crystal & space group & case & functional & frequency of the lowest Γ-point optical mode (negative values denote imaginary frequencies) [1/cm] \\
\hline
InScO$_3$ & #161 & - & SevenNet-0 (machine-learned potential) & 128.1 \\
gamma-indium monoselenide & #160 & - & MACE-MPA-0+D3(BJ) (machine-learned potential) & 42.91 \\
SnGeSiO$_6$ & #3 & - & rigid-ion Morse (force field) & -38.64 \\
cubic calcium zirconate & #221 & at 3 GPa & rigid-ion Morse (force field) & -87.64 \\
ferroelectric sodium nitrite & - & - & LDA & 150.8 \\
Ta$_2$Si$_3$C$_5$ & #160 & - & MACE-MPA-0 (machine-learned potential) & 10.28 \\
ordered In$_{0.5}$Ga$_{0.5}$As & #156 & - & PET-OMat-S (machine-learned potential) & 43.17 \\
TiSiC2 & P63mc & - & LDA & 105.9 \\